perovskite BaTiO3:Na,F (1 Na_Ba + 1 F_O per 8 f.u.) (most stable configuration found, fully relaxed, P1 symmetry, pseudocubic a ≤ b ≤ c) was studied in r2SCAN+rVV10 (remark: not checked against measurements; functionals give different space groups; the cell is polar, so this may be a frozen ferroelectric's response; includes local shifts around the defects), where its ionic polarization from formal charges equals 21.4 μC/cm².
an anatase TiO2 supercell of 16 formula units with 2 La and 1 W substituting for Ti (most stable configuration found, fully relaxed cell, P1 symmetry, ideal anatase axes with a ≤ b) was studied in DFT-LDA (remark: not checked against measurements; the cell is polar, so this may be a frozen ferroelectric's response; includes local shifts around the defects), where its ionic polarization from formal charges equals 4.0 μC/cm².
Within DFT-LDA, the 8-formula-unit CaTiO3 perovskite supercell with 6 Pb substituted for Ca (one SQS supercell at zero stress, Pmm2 symmetry, apc ≤ bpc ≤ cpc) (remark: not checked against measurements; functionals give different forms of the perovskite cell; the cell is polar, so this may be a frozen ferroelectric's response; one mode may be slightly unstable; includes local shifts around the defects) is found to have an ionic polarization from formal charges of 55.6 μC/cm².
Within DFT (PBEsol), anatase TiO2 with 1 Pb for Ti and 2 Ta for Ti in 16 formula units (lowest arrangement found, stress-free, space group P1, the ideal anatase cell's axes a ≤ b) (remark: not checked against measurements; the cell is polar, so this may be a frozen ferroelectric's response; includes local shifts around the defects) is found to have an ionic polarization from formal charges of 3.7 μC/cm².